Calculations on a Pt dopant on a Co site (site 2 of 2) in orthorhombic Co3NiSi8 in Pmmm (1 in every 6 substituted) with PBE yield a density of electronic states g(E) within roughly 0.4 eV on either side of the Fermi level of 0.229 states/eV per atom.

Calculations on TaWC in P3m1 with r2SCAN yield a density of electronic states g(E) within roughly 0.4 eV on either side of the Fermi level of 0.336 states/eV per atom.

With r2SCAN, we obtain for monoclinic ordered Zr0.5Hf0.25Ti0.25GeSi in C2 a density of electronic states g(E) within roughly 0.4 eV on either side of the Fermi level of 0.319 states/eV per atom and a ΔE_mix vs. C2 ZrTiGe2Si2 and C2 ZrHfGe2Si2 of 0.539 meV per atom.

Calculations on a neutral native Si interstitial in rhombohedral cobalt disilicide in R-3m (-2.25% biaxial strain in the (111) plane, 24-atom supercell) with revPBE yield a density of electronic states g(E) within roughly 0.4 eV on either side of the Fermi level of 0.216 states/eV per atom.

With LDA, we obtain for Nb substituting for W (site 2 of 2) in W2MoVS8 in Pmm2 (1 in 4) a density of electronic states g(E) within roughly 0.4 eV on either side of the Fermi level of 0.316 states/eV per atom, a net μ_spin per cell of 0.000 μB and a largest local spin magnetic moment μ_spin of 0.000 μB.

With PBEsol, we obtain for the neutral O vacancy (next to 2 Nb) in tetragonal Ba2TiNbO6 in P4/mmm (30-atom simulation cell) a density of electronic states g(E) within roughly 0.4 eV on either side of the Fermi level of 0.322 states/eV per atom.

With r2SCAN, we obtain for the neutral Ni vacancy (site 4 of 5) in monoclinic Mn3Co2Ni7 in P2/m (24-atom simulation cell) a density of electronic states g(E) within roughly 0.4 eV on either side of the Fermi level of 0.684 states/eV per atom, a spin polarization ratio near the Fermi energy of -47.16 %, a net μ_spin per cell of 38.29 μB and a largest local spin magnetic moment μ_spin of 3.618 μB.

With PBE, we obtain for the neutral Ca vacancy (7-fold site) in orthorhombic Ca3Al2Ge2 in Immm (35-atom simulation cell) a density of electronic states g(E) within roughly 0.4 eV on either side of the Fermi level of 0.303 states/eV per atom.

With r2SCAN+rVV10, we obtain for a Br dopant on a Se site (site 6 of 7) in monoclinic TiPt3SSe7 in Pm (x_Br = 14.3%) a density of electronic states g(E) within roughly 0.4 eV on either side of the Fermi level of 0.317 states/eV per atom.

Calculations on a Cl dopant on a S site (next to 1 Ta and 2 W) in a sheet of TaWS4 (x_Cl = 6.25%) with revPBE yield a density of electronic states g(E) within roughly 0.4 eV on either side of the Fermi level of 0.336 states/eV per atom.

With PBEsol, we obtain for monoclinic Ba2Mg3Hf2Co2 in P2/m a density of electronic states g(E) within roughly 0.4 eV on either side of the Fermi level of 0.839 states/eV per atom.

With PBEsol, we obtain for a Ta dopant on a W site in orthorhombic WTiSiGe in Pmm2 (1 in every 8 substituted) a density of electronic states g(E) within roughly 0.4 eV on either side of the Fermi level of 0.478 states/eV per atom.

Calculations on the neutral Ti vacancy (next to 3 Ge and 7 Si) in monoclinic ordered TiGe0.5Si1.5 in C2 (36-atom simulation cell) with PBE yield a density of electronic states g(E) within roughly 0.4 eV on either side of the Fermi level of 0.417 states/eV per atom.

With r2SCAN, we obtain for a Cd dopant on a Ga site in tetragonal MgSc2Ga2 in P4/mbm (x_Cd = 25%) (remark: doubtful: it relaxed to a cell whose proportions differ from the given one's by over 8%) a density of electronic states g(E) within roughly 0.4 eV on either side of the Fermi level of 0.669 states/eV per atom.

With r2SCAN+rVV10, we obtain for orthorhombic TaWMo2Si8 in Pmmm a density of electronic states g(E) within roughly 0.4 eV on either side of the Fermi level of 0.200 states/eV per atom.

Calculations on monoclinic Ta2NbP3 in C2 with r2SCAN+D3(BJ) yield a density of electronic states g(E) within roughly 0.4 eV on either side of the Fermi level of 0.192 states/eV per atom.

Calculations on the neutral Si vacancy in tetragonal nickel disilicide in I4/mcm (+0.8% biaxial strain in the (001) plane, 24-atom supercell) with PBEsol yield a density of electronic states g(E) within roughly 0.4 eV on either side of the Fermi level of 0.326 states/eV per atom.

Calculations on a H dopant on an O site (next to 6 Mg) in tetragonal LiMg6MnO8 in P4/mmm (1 in every 16 substituted) with r2SCAN yield a density of electronic states g(E) within roughly 0.4 eV on either side of the Fermi level of 0.066 states/eV per atom, a spin polarization ratio near the Fermi energy of 100 %, a net μ_spin per cell of 9 μB and a largest local spin magnetic moment μ_spin of 3.725 μB.

Calculations on trigonal ordered Hf1.5Zr1.5O in P321 with PBE yield a density of electronic states g(E) within roughly 0.4 eV on either side of the Fermi level of 0.607 states/eV per atom.

Calculations on tetragonal tungsten digermanide in I4/mmm with PBEsol yield a density of electronic states g(E) within roughly 0.4 eV on either side of the Fermi level of 0.270 states/eV per atom.

Calculations on neutral Pt on the Si site in orthorhombic Sc2Pt3Si2 in Pbam (28-atom simulation cell) with PBE yield a density of electronic states g(E) within roughly 0.4 eV on either side of the Fermi level of 0.367 states/eV per atom.

Calculations on WC-type niobium(III) nitride with r2SCAN yield a density of electronic states g(E) within roughly 0.4 eV on either side of the Fermi level of 0.103 states/eV per atom.

Calculations on Pb substituting for Al in ZrTaAlC in P-3m1 (25% Pb) with PBEsol yield a density of electronic states g(E) within roughly 0.4 eV on either side of the Fermi level of 0.396 states/eV per atom.

Calculations on a Pb dopant on an In site (site 3 of 3) in tetragonal La2CoIn8 in P4/mmm (x_Pb = 12.5%) with r2SCAN yield a density of electronic states g(E) within roughly 0.4 eV on either side of the Fermi level of 0.500 states/eV per atom.

With PBE, we obtain for hexagonal Na2ZnTaO4 in P-6m2 a density of electronic states g(E) within roughly 0.4 eV on either side of the Fermi level of 0.129 states/eV per atom.

Calculations on monoclinic Bi2GaSbTe6 in Cm with r2SCAN yield a density of electronic states g(E) within roughly 0.4 eV on either side of the Fermi level of 0.297 states/eV per atom.

With r2SCAN, we obtain for the neutral Ti vacancy in orthorhombic TiAl2 in Cmcm (36-atom simulation cell) a density of electronic states g(E) within roughly 0.4 eV on either side of the Fermi level of 0.622 states/eV per atom.

With r2SCAN, we obtain for Ga substituting for Cd in Li2AuCd in Fm-3m (1 in 8) a density of electronic states g(E) within roughly 0.4 eV on either side of the Fermi level of 0.284 states/eV per atom.

With PBEsol, we obtain for a Ge dopant on a Si site in rhombohedral HgSiN2 in R3m (1 in every 7 substituted) (remark: doubtful: the average over energy may be far from the value at the Fermi level itself, and can even change the other way) a density of electronic states g(E) within roughly 0.4 eV on either side of the Fermi level of 0.113 states/eV per atom.

Calculations on Pt8GeSi7 in Pm with PBE+SOC yield a density of electronic states g(E) within roughly 0.4 eV on either side of the Fermi level of 0.267 states/eV per atom.

Calculations on B substituting for C (site 2 of 3) in Si5C3Ge2 in Cm (16.7% B) with PBE+D3(BJ) (remark: doubtful) yield a density of electronic states g(E) within roughly 0.4 eV on either side of the Fermi level of 0.108 states/eV per atom.

Calculations on trigonal In2NP in P3m1 with PBEsol yield a density of electronic states g(E) within roughly 0.4 eV on either side of the Fermi level of 0.120 states/eV per atom.